Simulation summary

With r2SCAN+rVV10, we obtain for BiScTe$_{3}$ (space group R3m, #160) a calculated excess of a free layer's least direct gap over its band gap of 0.01 eV, a depth of a free layer's highest filled level below the vacuum's of 5.60 eV, a step in the vacuum level across a free layer of 1.19 eV, a calculated excess of a free layer's band gap over the crystal's of 0.57 eV and a net moment of a free layer of 0 μB per nm².